{"compound": "a-InGaZnO₄ cooled at a rate of 270 × 10¹² K/s", "system": "In atom (bonded to 5 O; 2.71 Å from the defect) at interstitial H (charge -1; as a hydroxyl; nearest metals Ga at 2.5 Å, In at 2.7 Å, Zn at 3.0 Å, In at 3.4 Å and In at 3.5 Å)", "method": "r²SCAN", "remark": "not checked against measurements; a learned potential made the glass; it may ionize in a larger cell; metals trap two of the electrons, and in HSE06 such forms are almost never as stable as charge +1; without the cell's charged background, about 0.2 eV higher per unit of positive charge; with the core hole its sign may differ", "initial-state In 1s core-level binding energy shift relative to the In average in the defect-free film [eV]": 0.15, "initial-state In 1s core-level shift (CLS) from the same atom's binding energy in the pristine structure [eV]": 0.18}